[r2SCAN meta-GGA] Hf3Ni4Si2 [P-62m]: states at the Fermi level = 0.83 per eV per atom
[r2SCAN meta-GGA] Ni4ZnGa3 [P4/mmm]: states at the Fermi level = 0.47 per eV per atom
[r2SCAN+rVV10] CsCuAm2Se4 [Cmcm]: states at the Fermi level = 0.62 per eV per atom
[r2SCAN meta-GGA] Ta5Si3B [P6_3/mcm]: states at the Fermi level = 0.39 per eV per atom
[r2SCAN meta-GGA] Zr2Ni17 [R-3m]: states at the Fermi level = 1.01 per eV per atom
[r2SCAN meta-GGA] MgZn2Ga [Cmcm]: states at the Fermi level = 0.18 per eV per atom
[r2SCAN meta-GGA] MgFeCoP2 [I-4m2]: states at the Fermi level = 0.30 per eV per atom
[r2SCAN meta-GGA] Ra2SrRuO6 [Fm-3m]: states at the Fermi level = 0.56 per eV per atom
[r2SCAN meta-GGA] La3Ag2Ga [P-3m1]: states at the Fermi level = 0.88 per eV per atom
[r2SCAN meta-GGA] ScMnFeC2 [I-4m2]: states at the Fermi level = 0.33 per eV per atom
[r2SCAN meta-GGA] Y3Pt2Zn [P4/mmm]: states at the Fermi level = 0.54 per eV per atom
[r2SCAN+rVV10] LiTl4Pa3Se8 [R-3m]: states at the Fermi level = 0.33 per eV per atom